First-principles data

polar o-ZrO2 co-doped on the cation sublattice with Lu (6.25%) and Nb (6.25%), zero stress, one Zr28Lu2Nb2O64 special quasirandom structure (SQS) by r²SCAN+rVV10 -> mass density 6.298 g/cm^3, effective polar phonon frequency 302 cm^-1
solid Mo(C11H11)(allyl)(CO)2 (C11H11 has SMILES Cc1ccc(C)[c-]2cccc12), crystal of discrete molecules packed in P21/c, 4 f.u. in the primitive cell by rev-vdW-DF2 -> ρ 1.625 g/cm^3, unique-axis lattice constant 13.634 Å
polar Pca2₁ HfO2 containing La on 6.25% of cation sites together with compensating O-site vacancies on 1.56% of O sites, (111) thin film under 0% biaxial strain, one quasirandom Hf30La2O63 supercell by r²SCAN+rVV10 -> mass density 10.192 g/cm^3, effective polar phonon frequency 296 cm^-1
bridged organosilica glass (SiCOH) with 25% CH2 and 75% O bridges (simulated as Si32C16O48H32), based on 5 structures with 128 atoms each by r²SCAN+rVV10 (remark: the glass is a bond-switching model) -> density 1.84 g/cm³
wurtzite Al0.75Sc0.25N with As on 8.33% of the anion sites, stress-free, one quasi-random Al36Sc12N44As4 cell by r²SCAN+rVV10 -> mass density 3.525 g/cm^3, effective polar phonon frequency (⊥ c) 572 cm^-1, effective polar phonon frequency parallel to c 457 cm^-1
RuSi [Pm-3m, #221], Ru lattice sites left vacant at random, defect-to-lattice-site ratio 11.8:100, corresponding to 24% of the ruthenium positions by DFT-PBEsol -> ρ 7.37 g/cm^3, volume change relative to the perfect crystal with the same number of lattice sites (uncertainty at least 0.5 percentage points) -4.1 %
m-phase Hf0.25Zr0.75O2 (P21/c) with a cerium content of 3.12% of all cations, zero stress, one Zr24Hf7CeO64 special quasirandom structure (SQS) by r²SCAN+rVV10 -> mass density 6.808 g/cm^3, effective polar phonon frequency 344 cm^-1
Ru [P63/mmc], randomly placed P atoms on Ru sites, 3.1 per 100 lattice sites by DFT-PBEsol -> ρ 12.4 g/cm^3, volume change relative to the perfect crystal with the same number of lattice sites (uncertainty at least 0.5 percentage points) -0.3 %
o-HfO2:Zr (Pca2₁, 25% of cations) with the dopants filling successive neighbouring cation planes stacked along [100], fully relaxed Hf24Zr8O64 supercell by r²SCAN+rVV10 -> mass density 9.410 g/cm^3, effective polar phonon frequency 311 cm^-1
tetragonal (P42/nmc) ZrO2 with Ce on 12.5% of the cation sites, stress-free, one quasi-random Zr28Ce4O64 cell by r²SCAN+rVV10 -> mass density 6.249 g/cm^3, effective polar phonon frequency 215 cm^-1
tetragonal polymorph of ZrO2 (P42/nmc), lattice-matched to the polar phase's (011) plane under -2% biaxial strain, in its own preferred orientation by energy by r²SCAN+rVV10 -> mass density 6.182 g/cm^3, effective polar phonon frequency 194 cm^-1
tetragonal ZrO2 (P42/nmc) with cation sites 6.25% occupied by Sc and O sites 1.56% vacant for compensation and 1.56% vacant uncompensated, zero stress, one Zr30Sc2O62 special quasirandom structure (SQS) by r²SCAN+rVV10 -> mass density 5.945 g/cm^3, effective polar phonon frequency 224 cm^-1